DFT results

Task: estimate the r2SCAN result for Ca2LaNi2 (C2/c).
Answer: La NQCC (absolute value) 45.6 MHz, maximum lanthanum nuclear quadrupole resonance (NQR) frequency 9.77 MHz, main component V<sub>zz</sub> of the EFG tensor at Ni 3.78 ×10²¹ V/m², Ni quadrupolar asymmetry parameter η<sub>Q</sub> 0.43, Ni NQCC (absolute value) 14.8 MHz and maximum nickel nuclear quadrupole resonance (NQR) frequency 7.62 MHz

Task: estimate the r2SCAN+rVV10 result for PtRb<sub>2</sub>S<sub>2</sub> (Immm).
Answer: S NQCC (absolute value) 18.0 MHz and maximum sulfur nuclear quadrupole resonance (NQR) frequency 9.54 MHz

Task: estimate the r2SCAN+U result for SnCrBiO<sub>6</sub> (P4<sub>2</sub>nm).
Answer: Cr NQCC (absolute value) 4.55 MHz, maximum chromium nuclear quadrupole resonance (NQR) frequency 2.34 MHz, main component V<sub>zz</sub> of the EFG tensor at Sn -6.09 ×10²¹ V/m² and Sn quadrupolar asymmetry parameter η<sub>Q</sub> 0.93

Task: estimate the r2SCAN result for ZrScLa<sub>2</sub>P<sub>4</sub> (P2/m).
Answer: Zr NQCC (absolute value) 5.35 MHz and maximum zirconium nuclear quadrupole resonance (NQR) frequency 1.53 MHz

Task: estimate the r2SCAN result for Zn<sub>4</sub>Ba<sub>2</sub>GeSi<sub>3</sub> (P-4m2).
Answer: Ge NQCC (absolute value) 75.7 MHz and maximum germanium nuclear quadrupole resonance (NQR) frequency 12.6 MHz

Task: estimate the r2SCAN+rVV10 result for Hf<sub>3</sub>CrTe<sub>8</sub> (R-3m).
Answer: Hf NQCC (absolute value) 800 MHz and maximum hafnium nuclear quadrupole resonance (NQR) frequency 169 MHz

Q: What does r2SCAN+rVV10 give for CH<sub>8</sub>CuN<sub>2</sub>O<sub>5</sub>P<sub>2</sub> (C2/c)?
A: The Cu NQCC (absolute value) is 97.8 MHz, the maximum copper nuclear quadrupole resonance (NQR) frequency is 49.0 MHz, the main component V<sub>zz</sub> of the EFG tensor at C is 2.97 ×10²¹ V/m², the C quadrupolar asymmetry parameter η<sub>Q</sub> is 0.02, the main component V<sub>zz</sub> of the EFG tensor at P is -1.88 ×10²¹ V/m² and the P quadrupolar asymmetry parameter η<sub>Q</sub> is 0.56.

Q: What does r2SCAN+rVV10 give for AgCaSr<sub>2</sub>N (P4/mmm)?
A: The Ca NQCC (absolute value) is 11.6 MHz, the maximum calcium nuclear quadrupole resonance (NQR) frequency is 2.50 MHz, the main component V<sub>zz</sub> of the EFG tensor at Ag is 2.52 ×10²¹ V/m², the Ag quadrupolar asymmetry parameter η<sub>Q</sub> is 0.00, the main component V<sub>zz</sub> of the EFG tensor at N is -0.20 ×10²¹ V/m² and the N quadrupolar asymmetry parameter η<sub>Q</sub> is 0.00.